Computed values

formula; space group; case; functional; remark; result
near-interfacial S atom occupying one C site in a stack of SiO2 on the polar planes of 4H-SiC; -; 1.2 Å into the 4H-SiC from interface 1, the Si face, (0001), of 4H-SiC against SiO2, at a site bonded to 4 Si; r²SCAN; "one site in one model; a metastable level in HSE06; the same calculation in HSE06 missed its lab check"; "thermodynamic charge-state transition energy (+2/+1) measured from the valence band top of 4H-SiC 2.08 eV; thermodynamic charge-state transition energy (+1/0) measured from the valence band top of 4H-SiC 2.15 eV"
non-passivated (11-20) surface of 4H-SiC; -; "S atom (in C2H5S; bonded to C, and to Si of the surface) of reacted EtSH (split into C2H5S (on Si) and H (on C)), coverage 0.93 per nm²"; HSE06 ΔSCF on r2SCAN+rVV10 geometries; "not checked against measurements; other products may be lower"; S 2p3/2 binding energy shift vs. S bound to H and C in gaseous EtSH -2.20 eV
Zr (zirconium); P6_3/mmc; diffusion of interstitial Pd; r²SCAN; not checked against measurements; highest saddle-point energy along the Pd diffusion path relative to bulk Pd 0.97 eV
gaseous NbFCl3; -; name: trichlorofluoroniobium; binary-encounter-Bethe (BEB) theory on G0W0 levels//ωB97X-D3(BJ); not checked against measurements; "⟨σ_ion v⟩ for Maxwellian electrons at kT_e = 2 eV 3.1e-16 m³/s; ⟨σ_ion v⟩ for Maxwellian electrons at kT_e = 3 eV 2.7e-15 m³/s; ⟨σ_ion v⟩ for Maxwellian electrons at kT_e = 5 eV 1.9e-14 m³/s; ⟨σ_ion v⟩ for Maxwellian electrons at kT_e = 10 eV 1e-13 m³/s"
amorphous phase of In-Ga-Zn-O with 1:4:1 cation stoichiometry; -; "O atom (neighbours Ga at 1.79 Å (which has 4 O), Ga at 1.84 Å (4 O), Ga at 1.93 Å (5 O); 2.23 Å from the defect) at an O vacancy (charge +2; the missing O was bonded to 3 Ga; nearest metals Ga at 2.4 Å, Ga at 2.7 Å, Ga at 2.9 Å, Ga at 3.3 Å and Ga at 3.5 Å), 1 eV broadening, energy scale calibrated to ZnO's measured peak"; r2SCAN with a full core hole; "such values missed their lab check; a learned potential made the glass"; "O K-edge absorption onset at a cross section of 0.25 Mb 533.15 eV; centroid energy of the O K-edge absorption spectrum between 528 and 548 eV 539.00 eV; position of the 1st of 3 absorption peaks at the O K edge 535.0 eV; O K-edge absorption peak energy (2nd of 3 peaks) 536.6 eV; energy of the 3rd of 3 peaks in the O K-edge XAS spectrum 541.1 eV"
a-SiO2 (4.1 F/nm²); -; C atom (bonded to 2 H and 2 C) of intact adsorbed (3-aminopropyl)triethoxysilane, coverage 0.69 per nm²; HSE06 ΔSCF on r2SCAN+rVV10 geometries; "its lab check passed, but had no case like this; one small patch, and a learned potential made the glass; the surface is metastable, as it has a lower form"; C 1s BE (vs. E_vac of the adsorbate-free surface, one-point calibration to experiment) 290.76 eV
the reaction AlH3(N(CH3)3)* → AlH3* + N(CH3)3* on Al-terminated RuAl(100) precovered with 2.5 acac per nm²; -; 1.61 nm² cell, acac: acetylacetonate; rev-vdW-DF2; the barrier may be too high, as the path starts above the reactants' lowest state; "transition-state Al–N bond length for the bond being broken 3.20 Å; abs(ν_imag) at the TS, rigid slab 20 cm⁻¹; net Bader charge of the adsorbate at the transition state -0.39 e; ZPE correction to the forward barrier -0.12 eV"
HCHO(ads) → HCO(ads) + H(ads) on Me-amd-precovered (2.5 nm⁻²) Rh(111); -; 1.57 nm² cell, Me-amd: N,N'-dimethylacetamidinate; rev-vdW-DF2; -; "transition-state C–H bond length for the bond being broken 1.45 Å; abs(ν_imag) at the TS, rigid slab 555 cm⁻¹; net Bader charge of the adsorbate at the transition state -0.49 e; ZPE correction to the forward barrier -0.14 eV"
Si(100) (2×1) surface with two H per dimer, one on each dimer atom; -; reaction Si-H* + VOCl3 → Si-VOCl2* + HCl (ligand exchange on a hydrogen-ended surface), 1.18 nm² cell; r2SCAN+rVV10; "not checked against measurements; includes a rearrangement after desorption"; overall activation energy, largest rise from any state to a later one, with desorption included 1.37 eV
surface reaction Mo(C6H6)2(ads) → Mo(C6H6)(ads) + C6H6(ads) on CO-covered Mo(110) (9.1 CO per nm²); -; 1.75 nm² cell; r2SCAN+rVV10//rev-vdW-DF2; "the same calculation in rev-vdW-DF2 missed its lab check on clean surfaces' barriers; the program warned about an electronic state; the barrier may be too high, as the path starts above the reactants' lowest state; the path may rise further; only an estimate, as no saddle converged"; energy barrier for the surface reaction from the adsorbed initial state 0.93 eV
monoclinic HfO2(001) on amorphous SiO2; -; "Si atom (bonded to 5 O at 1.65 to 1.83 Å; 2.3 Å from the defect's centre; 1.1 Å into the amorphous SiO2 from the interface) at interstitial H (charge +1; 1.5 Å into the amorphous SiO2 from the interface) in a stack"; PBEsol ΔSCF on HSE06 geometries; "atoms' shifts narrowly missed their lab check; one small model of the interface; the frozen core made Si's shifts 12% too large in test molecules"; "Si 2p binding energy shift with respect to the same atom without the defect 1.16 eV; Si 2p core-level shift in the initial-state approximation, with respect to the same atom in the absence of the defect 1.24 eV; core-hole screening contribution to the Si 2p shift with respect to the same atom in the absence of the defect -0.08 eV"
NbN (niobium nitride); P-6m2; vacancy-assisted Be migration, on N's site, paired with a vacancy of N, rich limits set by the pure elements or spontaneous vacancies, ignoring other compounds; RPBE on r2SCAN geometries; "the same calculation in r2SCAN missed its lab check; diffusion in real samples may be far faster"; "Ea for diffusion, equilibrium cv, Nb-rich 4.31 eV; Ea for diffusion, equilibrium cv, N-rich 6.22 eV"
TaN (tantalum nitride); P-62m; V_N–C complex; PBEsol on rescaled r2SCAN geometries; "not checked against measurements; the lowest interstitial has a host atom off its site, which may take a high barrier to reach; in the undisturbed crystal it would dissolve less, bind to vacancies much more strongly and perhaps move faster"; "log10 of the vacancy concentration per host atom required to trap 50% of the C at 100 °C -57.3; log10 of the vacancy concentration per host atom required to trap 50% of the C at 400 °C -31.5; log10 of the vacancy concentration per host atom required to trap 50% of the C at 800 °C -19.5"
alpha-Al2O3; R-3c; Ge on Al's site next to interstitial O, charge 0, spin 1/2, about C1 symmetry, nucleus: O with 1 O at 1.85 Å and 3 Al at 1.85 to 2.01 Å, part of the defect and with the most spin; HSE06; this charge is never the stable one; "isotropic ¹⁷O hyperfine constant A_iso -58.6 MHz; electron–nuclear dipolar coupling constant T for ¹⁷O (A∥ = A_iso + 2T) -91.5 MHz; ¹⁷O quadrupole coupling constant -6.63 MHz; EFG asymmetry (Vxx − Vyy)/Vzz 0.50; net spin within the atom's Voronoi cell 0.514 electrons; atomic s spin population ρs (PAW sphere) 0.011 electrons"
NbAl3; I4/mmm; Cu migration by the vacancy mechanism, on Al's site, paired with a vacancy of Al, rich limits set by the pure elements or spontaneous vacancies, ignoring other compounds; r²SCAN; "this method missed its lab check; diffusion in real samples may be far faster"; "Ea for diffusion, equilibrium cv, Nb-rich 3.50 eV; Ea for diffusion, equilibrium cv, Al-rich 4.14 eV"
rearranged form of amorphous HfO2 with F, then modified (O replaced by 2 F: 3.3 per nm²); -; recoil ejection of HfF from the surface, kick along the outward normal to the group HfF as a whole, which has 1 Hf-O and 5 Hf-F bonds to the surface and whose Hf lies 2.21 Å below the highest atom, 1.19 nm² cell at 0 K, one trajectory after a recoil of 15.31 eV, the departing fragment being the kicked atoms with any ligands that hung on them, less any that have broken away; r2SCAN molecular dynamics; "may be off, as the trajectory didn't conserve energy well; a learned potential made the glass"; "maximum restoring force on the departing fragment 6.52 eV/Å; rise of the departing fragment at the maximum attractive force 1.34 Å"
bare Ta(110); -; "Ru atom (in C8H10O2Ru; bonded to 6 C, and to 3 Ta of the surface) of the adsorbed product of the step Ru(dmbd)(CO)3 → Ru(dmbd)(CO)2* + CO* (dmbd = 2,3-dimethylbutadiene), coverage 0.81 per nm²"; r2SCAN+rVV10; the product may have lower forms; "min. Ru-C bond distance 2.06 Å; longest Ru–C bond length 2.23 Å; shortest Ru–Ta_surf bond distance 2.74 Å; length of the longest bond from ruthenium to surface tantalum 3.34 Å; height z (z = 0 at the top heavy atom of the adsorbate-free surface) 2.1 Å"
Co(iPr-amd)2 adsorbed on Co/Si-terminated CoSi(100) precovered with 2.6 CH3 per nm²; -; 1.56 nm² cell, iPr-amd: N,N'-diisopropylacetamidinate; optB88-vdW//rev-vdW-DF2; "the same calculation in rev-vdW-DF2 missed its lab check on clean surfaces; a bond is so stretched that an adsorbate may be little more than its pieces; close to its periodic image, so may depend on the cell's size"; weakening of adsorption relative to the clean surface (positive if weaker) 0.88 eV
amorphous InGaO_x (In/Ga = 3/1); -; nearest metal to an H on metal at an O vacancy holding one H (charge +1); r²SCAN; "such values missed their lab check, which had only other elements; a learned potential made the glass; some sites include a lasting rearrangement of the glass"; "¹¹⁵In C_Q magnitude (mean of 14 In sites) 206 MHz; minimum magnitude of the ¹¹⁵In quadrupolar coupling constant C_Q over 14 In sites 87 MHz; unsigned quadrupolar coupling C_Q of the ¹¹⁵In nucleus, greatest value among 14 sites where the species is In 512 MHz; ¹¹⁵In C_Q magnitude std. dev. (1σ, 14 In sites) 109 MHz; magnitude of the ¹¹⁵In quadrupole coupling constant C_Q (e²qQ/h), mean of 3 sites bonded to 4 O and 1 H 222 MHz; magnitude of the ¹¹⁵In quadrupole coupling constant C_Q (e²qQ/h), mean of 10 sites bonded to 5 O and 1 H 210 MHz"
hydroxylated hexagonal La2O3(0001) (10.0 OH nm⁻²); -; reaction O-H* + AlMe3 → O-AlMe2* + CH4 (first ligand exchange), 1.20 nm² cell; RPBE//r2SCAN+rVV10; not checked against measurements; E_ads before reaction (negative = bound) -1.08 eV
Hf0.5Zr0.5O2:(Gd,F) in the polar Pca2₁ phase, 12.5% cation-site Gd and 6.25% anion-site F; -; stress-free, one quasi-random Hf14Zr14Gd4O60F4 cell, uniform polarization reversal with the polar and spacer layers swapping roles; GGA-PBEsol; not checked against measurements; "switching barrier Eb 75.6 meV per formula unit; E_reversed − E_initial (dopants fixed in place) 56.8 meV per formula unit; Ps along c (ΔP/2) 48.3 μC cm⁻²"
(111) face of bare aluminum; -; ordered monolayer of the alkyne C20H38 (R-C≡CH → RCC* + ½ H2, R = octadecyl), 4.84 molecules per nm², 1 per cell; rev-vdW-DF2; -; "N_gauche in the tails 0 per cell; average number of bonds to the surface 2 per molecule; average C–Al bond length (molecule–surface) 2.17 Å"
Pca2_1 Hf0.5Zr0.5O2(001) ferroelectric capacitor with Si-terminated CoSi2(001) electrodes under short-circuit boundary conditions; -; 8 cation planes thick, ordered alloy, fluorite-type CoSi2 strained to fit the film, abrupt single-domain model, polarization counted from cubic fluorite, with 1/2 O added and 1/2 H added for each outermost cation at its top interface, polarized away from the top interface; TASK on r2SCAN+rVV10 geometries; "the same calculation in HSE06 missed its lab check; the electrode is strained by up to 5.1%; an electrode reconstructed"; "electron barrier Φe at the interface with negative bound polarization charge 2.90 eV; electron Schottky barrier height with polarization pointing toward the interface 1.96 eV; EF − EV at the interface that the polarisation points away from 2.41 eV; Φp (P pointing toward the interface) 3.36 eV"
Ga migration in bulk fcc Cu; -; -; RPBE; the same calculation in r2SCAN missed its lab check; activation enthalpy of diffusion, including any defect formation enthalpy 1.61 eV
ceria (CeO2); Fm-3m; Sc on Ce's site, net spin 3 μB at charge +2 and 2 μB at charge +1; r²SCAN; "the same atoms are lower as another defect; the carrier changes its orbital on the way; from an extrapolated curve; such barriers missed their lab check, and real ones can be far lower"; "Marcus barrier for conduction-band electron capture by the +2 charge state 0.48 eV; height of the crossing point above the initial-state minimum in the configuration coordinate diagram, hole capture at q = +1 0.18 eV; ΔEb for h⁺ capture (Marcus), initial charge state +1 0.19 eV"
MoSe2 (2H polytype, P63/mmc) containing 3.2×10²⁰ Te atoms per cm³ on 1% of its Se lattice sites; -; bulk layered crystal, periodic array of neutral dopants, at the undoped r2SCAN+rVV10 lattice, site symmetry 3m; r2SCAN+rVV10; not checked against measurements; "avg. NN bond length at the Te atom 2.698 Å; Te off-centering distance 0.21 Å; mean NN distance dNN of the replaced atom (undoped host) 2.530 Å"
amorphous phase of In-Ga-Zn-O with 2:3:1 cation stoichiometry; -; O atom (of those within 4 Å) whose 1s level changes most at an O vacancy (charge +2); r²SCAN; "such values missed their lab check; a learned potential made the glass; some sites include a lasting rearrangement of the glass"; "absolute value of C_Q(¹⁷O), averaged over 36 sites 4.13 MHz; smallest absolute ¹⁷O quadrupole coupling constant C_Q among 36 sites 1.46 MHz; greatest magnitude of C_Q = e²qQ/h for ¹⁷O among 36 sites 6.73 MHz; site-to-site variation in the absolute ¹⁷O quadrupole coupling constant C_Q (1σ, 36 sites) 1.42 MHz; mean absolute ¹⁷O NQCC (C_Q) for the 8 sites with a first coordination shell of 2 In and 1 Ga 5.40 MHz; site-averaged ¹⁷O quadrupolar coupling magnitude abs(C_Q) over 5 sites bonded to 2 In, 1 Ga and 1 Zn 2.77 MHz"
heavily Be-doped GaAlAs2 (P-4m2) with 6.25% substitution on the Al sublattice (6.8×10²⁰ cm⁻³); -; ordered alloy, periodic array of neutral dopants, at the undoped r2SCAN lattice, no spin-orbit coupling; r²SCAN; not checked against measurements; "height of the valence-band maximum (VBM) above the Fermi energy 0.188 eV; conduction band minimum relative to the Fermi level 1.603 eV"
beta-gallium oxide; -; Sr replacing Ga (SrGa), charge +1, spin 1, on the Ga site with 6 O at a mean 2.00 Å, about Cs symmetry, nucleus: Ga with 6 O at 1.93 to 2.07 Å, 2.07 Å from the atom with the most spin, mean of 2 alike; HSE06; a lower, rearranged state exists; "nuclear quadrupole coupling constant (NQCC) of gallium-69 15.0 MHz; EFG asymmetry (Vxx − Vyy)/Vzz 0.88; net spin within the atom's Voronoi cell -0.003 electrons; atomic s spin population ρs (PAW sphere) -0.002 electrons; l = 1 component of the spin population in the atom's PAW sphere -0.003 electrons; integrated d spin density inside the atomic PAW sphere 0.001 electrons"
amorphous In-Zn oxide (In:Zn = 1:5); -; O atom (bonded to 4 Zn at 1.94 to 2.03 Å), defect-free, quenched sample 3; HSE06 on r2SCAN geometries; "such values missed their lab check; a learned potential made the glass"; C_Q(¹⁷O) -2.41 MHz
HfZrO4; Pc; Si on Hf's site next to W on Hf's site, polar orthorhombic phase, Hf and Zr in alternate (001) planes, charge +1, spin 1/2, about C1 symmetry, nucleus: Zr with 7 O at 2.05 to 2.26 Å, 3.38 Å from the atom with the most spin; PBEsol on HSE06 geometries; not checked against measurements; ⁹¹Zr quadrupole coupling constant CQ -21.6 MHz
Zn-decorated Σ9 [1-10] (221) symmetrical tilt GB in CsCl-type NiAl (Zn on Ni sites); -; 1.35 solute atoms per nm²; PBEsol + Landauer transport; "the same calculation in r2SCAN missed its lab check on pure metals' clean boundaries; a lower structure may exist; may not be converged"; "ΔRA relative to the clean boundary -0.060 fΩ m²; RA product 1.00 fΩ m²; average probability of electron reflection 51.6 %; Landauer–Büttiker conductance per unit area 0.5147 ×10¹⁵ S/m²"